AlH3(N(CH3)3)(a) → AlH3(a) + N(CH3)3(a) over Ru (0001) at an O precoverage of 9.8 per nm², slab area 1.02 × 10⁻¹⁴ cm² per cell | RPBE//rev-vdW-DF2 (remark: the barrier may be too high, as the path starts above the reactants' lowest state; any barrier to entering the layer is left out) | transition-state energy referenced to the vapour-phase reactant: -0.64 eV
the reaction Rh(acac)(cod)* → Rh(CH3C(O)CHC(CH2)O)(cod)* + H* on Rh(111) precovered with 5.7 CO per nm², 1.57 nm² cell, acac: acetylacetonate, cod: 1,5-cyclooctadiene | r2SCAN+rVV10//rev-vdW-DF2 (remark: the same calculation in rev-vdW-DF2 missed its lab check on clean surfaces' barriers; any barrier to entering the layer is left out; the slab's lower magnetic state isn't used) | transition-state energy referenced to the vapour-phase reactant: -3.33 eV
HCN* → CH* + N* on Ir(111) precovered with 3.9 N/nm², slab area 1.03 × 10⁻¹⁴ cm² per cell | rev-vdW-DF2 (remark: this method missed its lab check on clean surfaces' barriers; the barrier may be too high, as the path starts above the reactants' lowest state; the layer rearranges into a higher form than its reference, and a lower one may exist; any barrier to entering the layer is left out) | transition-state energy referenced to the vapour-phase reactant: 0.25 eV
decomposition of surface-bound CH3CH(CH3)OH to surface-bound CH3C(CH3)OH and H on Mo(110) with 3.6 coadsorbed PF3 per nm², slab area 1.12 × 10⁻¹⁴ cm² per cell | r2SCAN+rVV10//rev-vdW-DF2 (remark: the same calculation in rev-vdW-DF2 missed its lab check on clean surfaces' barriers; any barrier to entering the layer is left out) | transition-state energy referenced to the vapour-phase reactant: -0.55 eV